Q: What does DFT (PBE) give for Ca₂SbTaO₆ in I4/m (under an applied pressure of 6 GPa)?
A: The hole effective mass mh* harmonically averaged over directions is 0.370 m_e.

Task: estimate the rSCAN result for Hg₃S₂Se in P3m1.
Answer: volume per atom 27 Å³ per atom